Within r2SCAN, an H atom (neighbours In at 1.95 Å (which has 6 O), In at 2.13 Å (5 O); nearest O at 2.51 and 2.93 Å) at an O vacancy holding two H (charge 0; as two H on metals; the missing O was bonded to 1 In and 2 Ga; nearest metals Ga at 1.9 Å, Ga at 2.0 Å, In at 2.2 Å, In at 3.2 Å and Ga at 3.2 Å) in amorphous In-Ga-O with In:Ga = 1:1 (remark: such values missed their lab check, which had only other elements; a learned potential made the glass) is found to have a ²H C_Q of 0.028 MHz and an asymmetry parameter η of the electric field gradient tensor of 0.78.
The reaction [C3H7O]* + Ru(EtCp)2 → EtCp* + [C3H7O]Ru(EtCp) (Ru(EtCp)2 = bis(ethylcyclopentadienyl)ruthenium) at a full inhibitor layer of isopropanol (bound by iPrOH → C3H7O* + ½ H2; 3.8 per nm²) on Ru (0001), bare (at a gas pressure of 10 Pa, in a 1.57 nm² simulation cell) was studied in transition-state theory on rev-vdW-DF2//r2SCAN+rVV10 (remark: not checked against measurements; from a constrained structure, not a true saddle; the products lie above the transition state; the top may be a constrained point on the way into the layer; with estimated vibrations), where its log10 k<sub>fwd</sub> (k<sub>fwd</sub> in s⁻¹, adsorbed reactant) at 250 °C equals -6.9.
As measured, Si (Fd-3m) has a defect level below the conduction band of 0.142 eV (for N, donor, ion implanted at 625 C, possibly interstitial N). Interstitial N in diamond cubic Si (Fd-3m) (in its lowest form at each charge) was studied in DD-r2SCAN, where its (+/0) thermodynamic transition level above the valence band edge equals 0.40 eV, its pressure dependence of the (+1/0) level above E<sub>V</sub>, d(E<sub>T</sub> − E<sub>V</sub>)/dP equals -10 meV/GPa and its d(E<sub>C</sub> − E<sub>T</sub>)/dp, +1/0 level equals -7 meV/GPa.
the gas-phase dissociative electron attachment e⁻ + AcOnBu → CH3CH2CH2CH2OCO⁻ + CH3 (parent molecule: butyl acetate) was studied in r2SCAN-D4//ωB97X-D3(BJ) (remark: not checked against measurements), where its thermodynamic energy threshold E<sub>thr</sub> at 0 K equals 2.51 eV.
Hg replacing Si in zinc-blende Si<sub>0.5</sub>Ge<sub>0.5</sub> (alloy with ordered site occupancy, spin-only moment 2 μ_B at charge state 0, 1 μ_B at charge state -1) was studied in HSE06 (remark: the spin is unsure), where its configuration coordinate displacement ΔQ for the 0/-1 transition equals 2.29 amu^½ Å and its ΔR<sub>max</sub> between charge states 0 and -1 equals 0.10 Å.
Within PBEsol on r2SCAN geometries, vacancy-mediated migration of Na in cobalt silicide (CoSi<sub>2</sub>) (#225) (Si-site substitutional–vacancy pair, vacancy also on the Si site) (remark: the same calculation in r2SCAN missed its lab check) is found to have an E<sub>a</sub> for diffusion at constant c<sub>v</sub> of 0.56 eV.
Within HSE06 on r2SCAN geometries, a Ga atom (bonded to 4 O; 3.62 Å from the defect) at an O vacancy (charge 0; the missing O was bonded to 2 In and 1 Zn; nearest metals In at 1.8 Å, In at 1.8 Å, Zn at 2.9 Å, Zn at 3.4 Å and Ga at 3.6 Å) in amorphous InGaZnO4 (remark: such values missed their lab check; a learned potential made the glass) is found to have a ⁷¹Ga quadrupolar coupling constant C_Q of 16.6 MHz.
Within ωB97M-V/C-PCM//B3LYP-D4 with no outer waters, the displacement of 3 H<sub>2</sub>O from aqueous [Cu(H<sub>2</sub>O)<sub>6</sub>]²⁺ by C<sub>6</sub>H<sub>5</sub>O<sub>7</sub>³⁻ to form [Cu(C<sub>6</sub>H<sub>5</sub>O<sub>7</sub>)(H<sub>2</sub>O)<sub>3</sub>]⁻ (ligand, in any protonation state: citrate) (remark: the same calculation in ωB97M-V/SMD missed its lab check) is found to have a common logarithm of the equilibrium binding constant at 25 °C of 31.2.
a pair of neutral Li and Ti atoms in vacuum (for the lowest state found, signed by the polarity of the titanium end) was studied in scalar-relativistic r2SCAN, where its μ(R = 1.3 Å) equals 0.93 D, its μ(R = 1.4 Å) equals 0.32 D, its μ(R = 1.5 Å) equals -0.31 D, its μ(R = 1.6 Å) equals -0.88 D, its μ(R = 1.8 Å) equals -1.70 D and its μ(R = 2 Å) equals -2.04 D.
Within r2SCAN, an In atom (bonded to 5 O; 2.61 Å from the defect) at an O vacancy holding one H (charge +1; as H on metal; the missing O was bonded to 1 In, 2 Ga and 1 Zn; nearest metals Ga at 1.8 Å, Zn at 2.0 Å, Ga at 2.3 Å, In at 2.6 Å and In at 3.3 Å) in amorphous In-Ga-Zn-O (In:Ga:Zn = 2:1:3) (remark: such values missed their lab check, which had only other elements; a learned potential made the glass) is found to have a QCC C_Q for In-115 of 255 MHz and an asymmetry parameter η of the electric field gradient tensor of 0.72.
An O self-interstitial in monoclinic HfO<sub>2</sub> (total magnetic moment 0 μB for q = 0 and 1 μB for q = -1) was studied in HSE06 (remark: a lower electronic state was found; one charge is never the lowest (negative U); the carrier changes its orbital on the way; one vibration describes it poorly; the host also self-traps holes; from an extrapolated curve; such barriers missed their lab check, and real ones can be far lower), where its Marcus activation energy for hole capture by the defect in charge state -1 equals 0.02 eV.
Within LAK on r2SCAN geometries, a Zn atom (bonded to 4 O; 3.73 Å from the defect) at an O vacancy (charge 0; the missing O was bonded to 2 Ga and 1 Zn; nearest metals Ga at 1.4 Å, Ga at 1.6 Å, Zn at 1.7 Å, Zn at 3.3 Å and Zn at 3.4 Å) in amorphous Ga-Zn oxide (Ga:Zn = 1:5) (remark: such values missed their lab check; a learned potential made the glass) is found to have a ⁶⁷Zn quadrupole coupling constant (C_Q) of -23.7 MHz.
Cu<sub>65</sub>Si<sub>35</sub> in amorphous form (amorphized by a melt-quench cycle) was studied in r2SCAN on PBEsol geometries (remark: a learned potential made the glass), where its density of states at the Fermi level equals 0.26 states/(eV atom).
An ordered monolayer of the phosphonic acid C18H39O3P (R-PO(OH)2 → RPO3H* + ½ H2, R = octadecyl) on bare (111)-oriented gold surface (1-molecule cell, 4.58 molecules/nm²) was studied in optB88-vdW on rev-vdW-DF2 geometries (remark: not checked against measurements; noisy by about 0.05 eV; without the herringbone reconstruction), where its work function of the surface without the monolayer equals 5.46 eV.
The reaction Mo(NtBu)2(NMe2)* + H2 → MoH(NtBu)(NHtBu)(NMe2)* on AlN(0001), with NH2 on three in four of the top Al atoms and NH3 on the rest, carrying the product of N-H* + Mo(NtBu)2(NMe2)2 → N-Mo(NtBu)2(NMe2)* + HNMe2 (1.00 nm² cell) was studied in r2SCAN+rVV10 (remark: the polar slab has an unscreened field; the precursor's own reaction is doubtful), where its d_H-N (new bond, product state) equals 1.01 Å and its d_Mo-H (new bond, product state) equals 1.74 Å.
Within ωB97M-V//ωB97X-D3(BJ), gaseous SiH3(NiPr2) (name: (diisopropylamino)silane (DIPAS)) (remark: not checked against measurements) is found to have a vertical ionization potential of 8.07 eV and a first adiabatic ionization energy of 7.68 eV.
the midpoint geometry between the AbA-BcB and AbA-CaC stacking orders of R-type bilayer MoSe<sub>2</sub> (biaxial strain ε = -2%, site order: bottom to top, uppercase = anion) was studied in HSE06-D3(BJ) on r2SCAN+rVV10 geometries (remark: not checked against measurements; sensitive to the layer spacing, which this method didn't relax), where its energy measured from that of the AbA BcB registry equals 24.71 meV per unit cell.
Within ωB97M-V/C-PCM//B3LYP-D4, the aqueous cleavage of the Si-H bond of SiH(SiH3)2-H (a cluster model of silicon) by OH⁻ with N(CH3)4⁺ (3 extra explicit H2O, [preassociated etchant] = 1 M, associative mechanism) (remark: this method missed its lab check; no saddle was found, so a constrained structure stands in for it) is found to have a ΔG‡(TS2) with respect to the separated reactants for Si–H bond scission at 25 °C of 59.4 kJ mol⁻¹.
dissociative electron attachment to gas-phase Ru(O)H yielding H⁻ and RuO was studied in PBE0-D3(BJ)//ωB97X-D3(BJ) (remark: not checked against measurements), where its thermodynamic energy threshold E<sub>thr</sub> at 0 K equals 2.10 eV.
Sc-doped wurtzite AlN with Sc on 16.7% of cation sites ((0001) layer, -2% biaxial strain, one quasi-random Al<sub>40</sub>Sc<sub>8</sub>N<sub>48</sub> structure, lowest polarization-inversion path found with no constraint on the path, 48 formula units) was studied in r2SCAN+rVV10, where its V<sub>TS</sub> per cation equals 21.92 Å3, its c/a ratio at the transition state equals 1.672 and its calculated E<sub>g</sub> (at the transition state) equals 3.97 eV.
SiCl* on Mo(110) (simulation cell of 1.12 nm² in the surface plane) was studied in RPBE//rev-vdW-DF2 (remark: lies above a mixture of thinner and denser layers in rev-vdW-DF2), where its mean formation energy per adsorbate at 11.6 per nm², referenced to SiH<sub>4</sub>(g), HCl(g) and H<sub>2</sub>(g) equals -0.90 eV.
The reaction O-H* + SiMe3(NHSiMe3) → O-SiMe3* + SiMe3(NH2) (first ligand exchange) on amorphous SiO<sub>2</sub> with 4.1×10¹⁴ OH/cm² (1.45 nm² slab cell) was studied in r2SCAN+rVV10 (remark: one patch of a glass that a learned potential made), where its zero-point correction to the activation barrier (from an intermediate) equals 0.03 eV, its change in the transition-state energy on including ZPE, versus separated reactants equals 0.02 eV, its change in zero-point energy on adsorption, before reaction equals -0.02 eV and its zero-point energy correction to the reaction energy from the separated reactants to the separated products equals -0.01 eV.
a pair of neutral Cl and Br atoms in vacuum (b = 0 trajectory on the lowest electronic state found, as a function of relative translational energy) was studied in scalar-relativistic r2SCAN (remark: not checked against measurements), where its minimum approach distance at an energy of 1000 eV equals 0.526 Å and its minimum approach distance at an energy of 3000 eV equals 0.3503 Å.
A Ti atom (bonded to 3 N at 1.99 to 2.09 Å, 2 O at 2.15 Å and 1 F at 2.42 Å; bonded to the added F; in the electrode's outer plane that the polarization points away from) at F on O's site (1.3 Å outside the electrode's outer plane that the polarization points away from) in a stack of orthorhombic Hf0.5Zr0.5O2 between TiN(111) electrodes with 5.6 more O per nm² was studied in LAK ΔSCF on r2SCAN geometries (remark: atoms' shifts narrowly missed their lab check; one small model of the interface; the oxide has a head-to-head domain wall), where its Ti 2p BE shift vs. the same atom without the defect equals -0.23 eV.